We ran DFT (PBEsol) on Nb3WC4 in Pm-3m and found that its lattice constant a is 4.418 Å, its volumetric mass density is 9.831 g/cm^3 and its average distance from each atom to its closest neighbor is 2.209 Å.
When TiMoAl2 in Pmmm is calculated with TPSS, the formation energy is -0.3 eV per atom.
In experiments on AgAlO2 (orthorhombic β, Pna21), the band gap is 2.95 eV. We ran DFT (PBEsol) on 2H-silver aluminum oxide and found that its calculated band gap E_g is 1.6 eV.
We ran PBE0@PBE on HfSSe in Pm ((001) biaxial strain, ε = -0.5%) and found that its calculated minimum direct band gap is 1.776 eV.
We ran DFT (PBEsol) on CrW3C2N2 in Fmm2 ((001) biaxial strain, ε = +1.2%) and found that its longest N–neighbour distance in the first coordination sphere is 2.199 Å and its perpendicular strain ε_⊥ along the (001) normal is -0.650 %.
We ran DFT (PBE) on TiNbCN in R3m (remark: doubtful: it includes the strain energy of another functional's geometry) and found that its formation energy is -1.1 eV per atom.
We ran DFT (PBEsol) on Sr2GeMnO6 in P-3m1 (in the unit cell of Sr2PbMnO6) and found that its largest on-site spin moment is 2.468 μB.
When Cd3SeTe2 in P3m1 (ordering with P3m1 symmetry, 17% of pairs unlike) is calculated with DFT (PBEsol), the cell volume per atom is 32 Å³/atom.
When LaCu2PS2 in I4/mmm is calculated with DFT (PBE), the formation energy is -0.5 eV per atom.
We ran DFT (PBEsol) on Cu2MnGaSe4 in I-4 and found that its total magnetic moment per atom is 0.5 μB per atom.
We ran HSE06@PBE on α-quartz-type GaAsO4 in P3121 (-2.4% uniaxial strain along [11-20], other dimensions held) and found that its calculated minimum direct band gap is 5.202 eV.
When In2Ga2SbAs3 in Pm is calculated with DFT (PBEsol), the formation energy is -0.2 eV per atom.